Calculated properties

1. CaInN (space group P4/nmm): r2SCAN compression modulus 77 GPa
2. Ag2AuTlTiS4 (space group P-42m): PET-OMat-S (machine-learned potential) compression modulus 38 GPa
3. BAlN2 (space group R3m): PBEsol compression modulus 256 GPa
4. LiGaGeSeS3 (space group P1): PBEsol compression modulus 30 GPa
5. Sc2Tl2SSe3 (space group P3m1): PBEsol compression modulus 51 GPa
6. ScMoB2 (space group Amm2): SevenNet-l3i5 (machine-learned potential) compression modulus 159 GPa
7. HfZrCo4 (space group F-43m): PBEsol compression modulus 214 GPa
8. Cs2Be2Br3Cl3 (space group P1): PET-OMat-S (machine-learned potential) compression modulus 8 GPa